First-principles data

At the DFT-r2SCAN level, TaCa2SbO7 (No. 115) shows a formation energy of -2.83 eV atom⁻¹.

According to DFT-r2SCAN, GaNa3SiO5 (No. 33) has a formation energy of -2.33 eV atom⁻¹.

According to DFT-HSE06, CsZnScSeS2 (Cmc21) has a formation energy of -1.58 eV atom⁻¹.

According to r2SCAN+D4, mercury(II) metavanadate (No. 12) has a formation energy of -2.09 eV atom⁻¹.

According to r2SCAN+U, W3Ca2O8 (No. 8) has a formation energy of -2.43 eV atom⁻¹.

According to DFT-r2SCAN, Al6IrNb14C7 (No. 176) has a formation energy of -0.57 eV atom⁻¹.

At the DFT-r2SCAN level, rubidium tantalate (No. 221) shows a formation energy of -2.83 eV atom⁻¹.

At the DFT-r2SCAN level, ThNiCu2 (R-3m) shows a formation energy of -0.17 eV atom⁻¹.

At the r2SCAN+U+rVV10 level, Cu3TlO2 (No. 166) shows a formation energy of -0.57 eV atom⁻¹.

At the DFT-r2SCAN level, polydymite (trinickel tetrasulfide) shows a formation energy of -0.48 eV atom⁻¹. In the lab, it shows a formation enthalpy of -301.2 kJ/mol (298 K).

According to DFT-r2SCAN, FeNi3 (P63/mmc) has a formation energy of -0.11 eV atom⁻¹.

According to DFT-r2SCAN, Hf2Al3C4 (P63/mmc) has a formation energy of -0.62 eV atom⁻¹.

According to DFT-r2SCAN, Zn2ZrTe4 (R-3m) has a formation energy of -0.64 eV atom⁻¹.

According to r2SCAN+rVV10, BeZnMg2Te4 (No. 6) has a formation energy of -0.64 eV atom⁻¹.

According to DFT-r2SCAN, CoMgGe (No. 129) has a formation energy of -0.21 eV atom⁻¹.

At the DFT-r2SCAN level, RuNiLa (No. 74) shows a formation energy of -0.24 eV atom⁻¹.

According to DFT-r2SCAN, MoTaSb (No. 129) has a formation energy of -0.02 eV atom⁻¹.

According to r2SCAN+rVV10, Ni6La2Ca3 (No. 166) has a formation energy of -0.16 eV atom⁻¹.

At the DFT-r2SCAN level, Sn2RhSr4O10 (No. 14) shows a formation energy of -2.35 eV atom⁻¹.

According to r2SCAN+rVV10, AgCs2SbTe4 (No. 70) has a formation energy of -0.52 eV atom⁻¹.

At the DFT-r2SCAN level, HfPb2O6 (No. 136) shows a formation energy of -1.87 eV atom⁻¹.

At the DFT-HSE06 level, MgLi4O3 (No. 60) shows a formation energy of -2.08 eV atom⁻¹.

According to SCAN, GaCuGeSiP4 (No. 7) has a formation energy of -0.27 eV atom⁻¹.

According to r2SCAN+rVV10, aluminum telluride (No. 169) has a formation energy of -0.52 eV atom⁻¹. In experiments on Al2Te3 (phase not stated), the formation enthalpy is -78 kcal/mol, or -0.676 eV/atom (298 K, combustion microbomb calorimetry).